Task: estimate the DFT-PBE result for SnPbP2 (P2/m) (1 + 1 superlattice).
Answer: mean separation ⟨d⟩ between tin and its 3 closest neighbors 2.681 Å and mean separation ⟨d⟩ between lead and its 3 closest neighbors 2.785 Å